Calculated properties

Task: estimate the r2SCAN+rVV10 result for ordered La5Sn3I0.5Cl0.5 (P-31m) (remark: doubtful: it includes the strain energy of another functional's geometry).
Answer: ΔH_f -1.16 eV/atom

Q: What does WC give for InGaBi2 (R-3m)?
A: The ΔH_f is 0.07 eV/atom.

Task: estimate the MACE-MPA-0 (machine-learned potential) result for In4Sb3As (P-43m).
Answer: ΔH_f -0.14 eV/atom

Task: estimate the PW91 result for ordered PbZr0.5Ti0.5O3 (Pmm2) (remark: doubtful: it includes the strain energy of another functional's geometry).
Answer: ΔH_f -2.43 eV/atom

Q: What does r2SCAN+D3(BJ) give for SnPtS2Se2 (P2/m)?
A: The ΔH_f is -0.51 eV/atom.

Q: What does AM05 give for chromium(III) tantalate (Cmmm) (remark: doubtful: it includes the strain energy of another functional's geometry)?
A: The ΔH_f is -2.35 eV/atom.

Q: What does DFT (LDA) give for Bi2Sb2Te3S3 (Cm) (remark: doubtful: it includes the strain energy of another functional's geometry)?
A: The ΔH_f is -0.24 eV/atom.

Task: estimate the SevenNet-l3i5 (machine-learned potential) result for ordered YSc3Al0.5Ga0.5N5 (P1).
Answer: ΔH_f -1.56 eV/atom

Task: estimate the DFT (LDA) result for a two-dimensional crystal of tetragonal tin(II) oxide (layer count 1).
Answer: ΔH_f -1.40 eV/atom

Q: What does MACE-MPA-0 (machine-learned potential) give for SrMgSnZrO6 (I-4)?
A: The ΔH_f is -2.66 eV/atom.

Task: estimate the DFT-PBE result for YSc5N6 (C2/m).
Answer: ΔH_f -1.85 eV/atom

Task: estimate the DFT (r2SCAN) result for MgZn2O3 (Cm) (remark: doubtful: it includes the strain energy of another functional's geometry).
Answer: ΔH_f -2.07 eV/atom

Task: estimate the MACE-MPA-0 (machine-learned potential) result for BaCuO2 (Cmcm).
Answer: ΔH_f -1.77 eV/atom

Task: estimate the DFT-PBEsol result for Li3NbTe4 (P-43m).
Answer: ΔH_f -0.59 eV/atom

Q: What does MACE-MPA-0 (machine-learned potential) give for otavite (CdCO3) (R-3c)?
A: The ΔH_f is -1.52 eV/atom.
In experiments on CdCO3 (R-3c), the formation enthalpy is -750.6 kJ/mol.

Task: estimate the revPBE+D3(BJ) result for ordered Ga0.75Al0.25N (P3m1) (remark: doubtful: it includes the strain energy of another functional's geometry).
Answer: ΔH_f -0.68 eV/atom

Q: What does MS2 give for Bi4Se4I3Br (Pm)?
A: The ΔH_f is -0.50 eV/atom.

Task: estimate the revPBE result for Cu2NCl (C2) (remark: doubtful: it includes the strain energy of another functional's geometry).
Answer: ΔH_f 0.34 eV/atom

Q: What does DFT-PBE give for CaF2-type cobalt disilicide?
A: The ΔH_f is -0.45 eV/atom.
In the lab, CoSi2 (Fm-3m) shows a formation enthalpy of -24.6 kcal/mol (298 K).

Task: estimate the PET-OMat-S (machine-learned potential) result for InSbTe3 (R3m) (remark: doubtful: it includes the strain energy of another functional's geometry).
Answer: ΔH_f -0.18 eV/atom

Q: What does PBE+D3(BJ) give for a sheet of BiSbSeTe2 (P2/m) (1 layer)?
A: The ΔH_f is -0.16 eV/atom.

Q: What does BLYP give for a two-dimensional crystal of ordered W0.5Mo0.5Te2 (Cm) (layer count 1) (remark: doubtful: it includes the strain energy of another functional's geometry)?
A: The ΔH_f is 0.01 eV/atom.

Task: estimate the DFT-PBE result for InAlO3 (C2/m) (remark: doubtful: it includes the strain energy of another functional's geometry).
Answer: ΔH_f -2.27 eV/atom

Q: What does DFT-PBE give for WGeSi (C2/m) (remark: doubtful: it includes the strain energy of another functional's geometry)?
A: The ΔH_f is -0.07 eV/atom.

Q: What does DFT-PBEsol give for NbVN2 (P3m1)?
A: The ΔH_f is -0.95 eV/atom.

Q: What does PBE+D2 give for a two-dimensional crystal of diarsenic trioxide (Fdd2) (layer count 1)?
A: The ΔH_f is -1.08 eV/atom.

Task: estimate the DFT (LDA) result for Sc2InCu3O6 (C2/m).
Answer: ΔH_f -2.16 eV/atom

Q: What does DFT (LDA) give for ReCoSi2 (P21) (remark: doubtful: it includes the strain energy of another functional's geometry)?
A: The ΔH_f is -0.48 eV/atom.

Q: What does vdW-DF-cx give for a two-dimensional crystal of TaWS4 (Cm) (layer count 1) (remark: doubtful: it includes the strain energy of another functional's geometry)?
A: The ΔH_f is -1.06 eV/atom.

Q: What does DFT (LDA) give for MnCoGe2 (C2/m) (remark: doubtful: it includes the strain energy of another functional's geometry)?
A: The ΔH_f is -0.20 eV/atom.

Task: estimate the DFT-PBEsol result for Cd5S3SeTe (R3m).
Answer: ΔH_f -0.53 eV/atom

Task: estimate the AM05 result for LaB2O4Cl (P-1).
Answer: ΔH_f -2.75 eV/atom